Q: What does harmonic transition-state theory on RPBE//rev-vdW-DF2 give for the dissociation of adsorbed HCOOH into adsorbed CHOH and O on C6H6-precovered Mo(110) (1.7 C6H6 per nm²) (surface cell area 1.75 nm²) (remark: the barrier may be too high, as the path starts above the reactants' lowest state)?
A: The log10(kf/s⁻¹) at 200 °C is 9.9, the log10(kf/s⁻¹) at 300 °C is 10.6, the log10(kf/s⁻¹) at 400 °C is 11.0 and the log10 of the backward rate constant in site⁻¹ s⁻¹ at 300 °C and unit coverages is -0.1.